Calculations on the (001) surface of Ba2ScO4 (I4/mmm) (6.6 Å film) with DFT (PBEsol) yield an electronic density of states near the Fermi level (within about 0.2 eV) of 1.277 states/eV per atom.
Calculations on the (100) surface of MoCo3Ni4 (I4/mmm) (6.9 Å film) with hybrid DFT (HSE06) yield an electronic density of states near the Fermi level (within about 0.2 eV) of 0.248 states/eV per atom, an electron spin polarization in an energy window around E_F of -14.47 % and a maximum local spin moment of 2.240 μ_B.
With DFT (PBEsol), we obtain for the (110) surface of Co2ZnAl3 (P4/mmm) (8.1 Å film) an electronic density of states near the Fermi level (within about 0.2 eV) of 0.571 states/eV per atom, an electron spin polarization in an energy window around E_F of -7.37 % and a maximum local spin moment of 0.134 μ_B.
Calculations on the (11-20) surface of Y2TeS (R3m) (4.0 Å film) with r2SCAN+rVV10 yield an electronic density of states near the Fermi level (within about 0.2 eV) of 0.813 states/eV per atom.
Calculations on Sc3Ga4Ge2(10-10) (P-62m, no. 189) (slab thickness = 17.8 Å) with hybrid DFT (HSE06) yield an electronic density of states near the Fermi level (within about 0.2 eV) of 0.405 states/eV per atom.
Calculations on a sheet of TaNi2S3 (P21/m, no. 11) (number of layers: 2) with MS-PBEl yield an electronic density of states near the Fermi level (within about 0.2 eV) of 0.648 states/eV per atom.
With hybrid DFT (HSE06), we obtain for WPt2(010) (Immm, no. 71) (slab thickness = 3.9 Å) an electronic density of states near the Fermi level (within about 0.2 eV) of 0.857 states/eV per atom.
Calculations on Hf2PbC MAX phase(11-20) (slab thickness = 5.0 Å) with rev-vdW-DF2 yield an electronic density of states near the Fermi level (within about 0.2 eV) of 0.675 states/eV per atom.
Calculations on Co5Pd(11-20) (P-3m1, no. 164) (slab thickness = 7.6 Å) with HISS (remark: doubtful: the cells may be in different spin or electronic states, so their differences needn't come from the stated change) yield an electronic density of states near the Fermi level (within about 0.2 eV) of 0.145 states/eV per atom, an electron spin polarization in an energy window around E_F of 53.97 % and a maximum local spin moment of 2.398 μ_B.
Calculations on Mn2Rh3Sb(10-10) (P-3m1, no. 164) (slab thickness = 7.5 Å) with DFT (PBEsol) yield an electronic density of states near the Fermi level (within about 0.2 eV) of 0.551 states/eV per atom, an electron spin polarization in an energy window around E_F of 29.79 % and a maximum local spin moment of 4.002 μ_B.
With rev-vdW-DF2, we obtain for a (111) film of La6CSb2 (around 12 Å in thickness, indices relative to the ordered structure's axes, outermost La exchanged for Y) an electronic density of states near the Fermi level (within about 0.2 eV) of 1.038 states/eV per atom.
Calculations on ScMnGe(10-10) (P-62m, no. 189) (slab thickness = 16.9 Å) with DFT (r2SCAN) yield an electronic density of states near the Fermi level (within about 0.2 eV) of 0.614 states/eV per atom, an electron spin polarization in an energy window around E_F of -37.55 % and a maximum local spin moment of 4.102 μ_B.
With HISS+SOC, we obtain for ordered Mg0.5Zn0.5Hf0.5Zr0.5(110) (P4mm, no. 99) (slab thickness = 10.9 Å) an electronic density of states near the Fermi level (within about 0.2 eV) of 0.644 states/eV per atom.
With r2SCAN+D3(BJ)-ATM, we obtain for Mg5Bi(10-10) (R32, no. 155) (slab thickness = 4.8 Å) (remark: doubtful) an electronic density of states near the Fermi level (within about 0.2 eV) of 0.347 states/eV per atom.
With DFT (PBEsol), we obtain for a (111) film of TaH2 (about 10 Å thick, with chlorine in place of the outermost hydrogen) an electronic density of states near the Fermi level (within about 0.2 eV) of 0.393 states/eV per atom.
With DFT (r2SCAN), we obtain for FePt2Zn(110) (P4/mmm, no. 123) (slab thickness = 5.9 Å) an electronic density of states near the Fermi level (within about 0.2 eV) of 0.614 states/eV per atom, an electron spin polarization in an energy window around E_F of -50.02 % and a maximum local spin moment of 3.511 μ_B.
Calculations on a sheet of CoTeI (Pmmn, no. 59) (number of layers: 3) with hybrid DFT (HSE06) yield an electronic density of states near the Fermi level (within about 0.2 eV) of 0.217 states/eV per atom.
Calculations on ZrNi2Sn (P63/mmc, no. 194) with GAM yield an electronic density of states near the Fermi level (within about 0.2 eV) of 0.707 states/eV per atom.
Calculations on Ti2CrCo(110) (P4/mmm, no. 123) (slab thickness = 6.3 Å) with DFT (PBEsol) yield an electronic density of states near the Fermi level (within about 0.2 eV) of 1.149 states/eV per atom, an electron spin polarization in an energy window around E_F of -25.34 % and a maximum local spin moment of 2.095 μ_B.
With HSE06+D3(BJ), we obtain for Sb3Se4 (R-3m, no. 166) an electronic density of states near the Fermi level (within about 0.2 eV) of 0.369 states/eV per atom.
With hybrid DFT (HSE06), we obtain for the (100) surface of Au8In (C2/m) (17.2 Å film) an electronic density of states near the Fermi level (within about 0.2 eV) of 0.244 states/eV per atom.
Calculations on HfRuSi(100) (Pnma, no. 62) (slab thickness = 15.9 Å) with hybrid DFT (HSE06) yield an electronic density of states near the Fermi level (within about 0.2 eV) of 0.341 states/eV per atom.
With DFT (PBEsol), we obtain for CaPt2AlGe (P4/nmm, no. 129) an electronic density of states near the Fermi level (within about 0.2 eV) of 0.558 states/eV per atom.
With r2SCAN+SOC, we obtain for the (100) surface of SrRuSi3 (I4mm) (6.3 Å film) an electronic density of states near the Fermi level (within about 0.2 eV) of 0.477 states/eV per atom.
With DFT (r2SCAN), we obtain for Mg2YGa4(001) (C2/c, no. 15) (slab thickness = 8.7 Å) an electronic density of states near the Fermi level (within about 0.2 eV) of 0.488 states/eV per atom.
Calculations on Ir2Ni(001) (I4/mmm, no. 139) (slab thickness = 21.6 Å) with DFT (LDA) yield an electronic density of states near the Fermi level (within about 0.2 eV) of 1.404 states/eV per atom.
Calculations on ZrAu2Ga(110) (Fm-3m, no. 225) (slab thickness = 4.6 Å) with TASK yield an electronic density of states near the Fermi level (within about 0.2 eV) of 0.643 states/eV per atom.
Calculations on the (101) surface of MoCr8 (I4/mmm) (10.8 Å film) with hybrid DFT (HSE06) yield an electronic density of states near the Fermi level (within about 0.2 eV) of 0.514 states/eV per atom.
With DFT (PBEsol), we obtain for Au4Zn(10-11) (R-3m, no. 166) (slab thickness = 7.5 Å) an electronic density of states near the Fermi level (within about 0.2 eV) of 0.338 states/eV per atom.
With rVV10, we obtain for TaBSe (R-3m, no. 166) an electronic density of states near the Fermi level (within about 0.2 eV) of 0.217 states/eV per atom.
With DFT (LDA), we obtain for a (101) film of LaPdBi2 (around 8 Å in thickness, indices relative to the ordered structure's axes, outermost Bi exchanged for Pb) an electronic density of states near the Fermi level (within about 0.2 eV) of 0.507 states/eV per atom.
With hybrid DFT (HSE06), we obtain for Ru2CoAl3 (P-3m1, no. 164) an electronic density of states near the Fermi level (within about 0.2 eV) of 0.292 states/eV per atom.